First-principles data

crystal, symmetry, functional, result
ScCuTlCl6, "C2, monoclinic", r2SCAN+U+rVV10, field gradient Vzz (Tl) -4.00 ×10²¹ V/m²; field gradient's asymmetry (Tl) 0.11; field gradient Vzz (Cu) -15.3 ×10²¹ V/m²; field gradient's asymmetry (Cu) 0.01; quadrupole coupling size (Cu) 81.2 MHz; highest NQR line (Cu) 40.6 MHz
Ga2ZnSr2, "C2/m, monoclinic", r²SCAN, bulk modulus 38 GPa
BaGa2Ge2O8, C2/c, r²SCAN, field gradient Vzz (Ba) -7.34 ×10²¹ V/m²; field gradient's asymmetry (Ba) 0.58; quadrupole coupling size (Ba) 41.9 MHz; highest NQR line (Ba) 22.1 MHz
Ta2NbMoS8, Pmm2, r2SCAN+rVV10, elastic constant (C11) 210 GPa; elastic constant (C12) 7.4 GPa; elastic constant (C13) 61.0 GPa; elastic constant (C22) 51.3 GPa; elastic constant (C23) 8.0 GPa; elastic constant (C33) 207 GPa
In3Pt12Ti, "P4/mmm, tetragonal", r²SCAN, states at the Fermi level per eV per atom of its element (Ti 3d) 0.32; states at the Fermi level per eV per atom of its element (Pt 5d) 0.77; states at the Fermi level per eV per atom of its element (In 5s) 0.11; states at the Fermi level per eV per atom of its element (In 5p) 0.095
AlCo3, "Fm-3m, cubic", r²SCAN, log moment slope with log volume 0.62; hydrostatic bulk modulus 186 GPa
GaAu9Ag2, "P4/mmm, tetragonal", r²SCAN, interband ε2 (0.5 eV) 102; interband ε2 (0.75 eV) 36; interband ε2 (1 eV) 17; interband ε2 (1.25 eV) 12; interband ε2 (1.5 eV) 8.1; interband ε2 (2 eV) 4.6
PdVAsO, "P4/nmm, tetragonal", r²SCAN, "electrons per atom (filled shells, V 3d) 3.3; band centre from the Fermi level (filled shells, V 3d) -2.23 eV; electrons per atom (filled shells, Pd 4d) 9.2; band centre from the Fermi level (filled shells, Pd 4d) -3.66 eV; electrons per atom (filled shells, As 4s) 1.8; band centre from the Fermi level (filled shells, As 4s) -11.14 eV"
IrPtZn5, P4/mmm, r²SCAN, mean Bader charge (Ir) -1.15 e; mean Bader charge (Pt) -1.06 e; mean Bader charge (Zn) 0.44 e
ZnAu4AgMg2, "P4/mmm, tetragonal", r²SCAN, unscreened plasma energy of free electrons 8.13 eV; least unscreened plasma energy over polarisations 7.71 eV; plasmonic quality −ε1/ε2 at 633 nm 1.3; sunlight absorbed by an opaque piece 16 %; daylight through a 10 nm film 25 %; width of hyperbolic range 0.00 eV
InFe8Zr3, "R3m, rhombohedral", r²SCAN, mean Bader charge (Zr) 1.36 e; mean Bader charge (Fe) -0.50 e; mean Bader charge (In) -0.05 e
Zn2ZrSc2, "P4/mbm, tetragonal", r²SCAN, formation energy -0.23 eV/atom